Simulation summary

When TiSn₃S₈ (space group P3m1, trigonal) (-1% uniaxial strain along [1-100]) is calculated with HSE06+D3(BJ), the calculated band gap is 1.4 eV.

When Na₂UF₆ (space group P321, trigonal) is calculated with r2SCAN, the magnetic moment is 0.2 Bohr magnetons per atom.